Calculated properties

Task: estimate the PBEsol result for AgPtW (P4/nmm, No. 129).
Answer: total magnetic moment per atom 0.00 Bohr magnetons per atom

Q: What does r2SCAN give for tungsten hemiboride (I4/m, No. 87)?
A: The total magnetic moment per atom is 0.00 Bohr magnetons per atom.